Calculated properties

[PBEsol] PdAg2 (C2/m): ΔEf = -0.05 eV atom⁻¹
[LDA] TaMnRuAl intermetallic (F-43m) (remark: doubtful): N(E) within ~0.4 eV of EF = 0.811 states/eV per atom, spin polarization ratio near the Fermi energy = -43.54 %